DFT results

* near-interfacial V_O in an amorphous HfO2/Al2O3 bilayer, both layers amorphous, site with 2 Al and 1 Hf neighbors in amorphous Al2O3, 1.0 Å away from interface 2: HISS (remark: one site in one model; a metastable level in HSE06; not converged with the cell's size; a lower structure may be missing; the same calculation in HSE06 missed its lab check) Fermi level above the amorphous HfO2 VBM at which charge states +2 and +1 have equal formation energy 4.81 eV
* near-interfacial V_O in an amorphous HfO2/SiO2 bilayer, both layers amorphous, 0.3 Å into the a-HfO2 from interface 1: TASK (remark: one site in one model; a metastable level in HSE06; the same calculation in HSE06 missed its lab check) Fermi level above the amorphous HfO2 VBM at which charge states +1 and 0 have equal formation energy 1.93 eV